Simulation summary

## Cl6NaTl2Y (11-20) surface in R-3, No. 148, film 3.8 angstroms in thickness
HSE results
computed smallest valence-to-conduction band gap at the same k-point: 4.046 eV

## Mo2S10Sn2W in P1, No. 1, bismuth substituting for tin (Bi_{Sn}), substituted fraction x = 1/4
DFT-LDA results
computed highest occupied to lowest unoccupied eigenvalue gap: 0.000 eV

## Ir2Se5TeV in Cm, No. 8
r²SCAN results
average volume per atom: 21 Å^3/atom

## BCaPt3 in P-31m, No. 162, neutral platinum monovacancy (V_{Pt}), relative to the pure elements, supercell of 30 atoms
GGA-PBEsol results
energy of formation: 2.4 eV

## InN3Sc2 in P2/m, No. 10, neutral indium monovacancy (V_{In}), supercell size: 24 atoms
GGA-PBEsol results
remark: doubtful: the moment doesn't fit the electron count, so bands are partly filled on this k-mesh
computed max. energy gap near EF: 0.808 eV
computed highest occupied to lowest unoccupied eigenvalue gap: 0.000 eV

## Fe4Si2Zr (001) surface in P42/mnm, No. 136, film 7.3 angstroms in thickness
HSE results
work function φ: 4.5 eV

## MnS3Zr (001) surface in P21/m, No. 11, film 14.4 angstroms in thickness
GGA-PBEsol results
work function φ: 5.1 eV

## Ga2S2Se3 in Cm, No. 8
PET-MAD-S 1.6 (machine-learned potential) results
ΔEf: -0.5 eV per atom

## F6MnSr (11-20) surface in R-3m, No. 166, film 7.1 angstroms in thickness
GGA-PBEsol results
electron affinity: 5.8 eV

## Se4TeZr in P2/m, No. 10, 2D sheet, thickness 1 layer
SevenNet-0+D3(BJ) (machine-learned potential) results
ΔEf: -0.6 eV per atom

## perovskite CrO3Yb, nitrogen substituting for oxygen (N_{O}) (5-fold site), substituted fraction x = 1/24
HSE results
remark: 4f levels left out; 4f moments left out
computed highest occupied to lowest unoccupied eigenvalue gap: 1.875 eV
M_tot per cell: 23 μ_B
highest spin moment of any atom: 2.832 μ_B

## BaPtGa3 in I4mm, (100) surface, 6.7 Å film
r²SCAN results
work function φ: 3.5 eV